Crystal; Space group; System; Functional; Remark; Result
Mo4Cr4CN7; P3m1; +2% biaxial strain in the (0001) plane; DFT (PBE); doubtful; εzz (z normal to the (0001) plane) -0.994 %
LaTaO4; P2/c; -; DFT (PBE); doubtful: the k-points may have missed a band edge, or a crossing of bands; average electron effective mass 1.83 m₀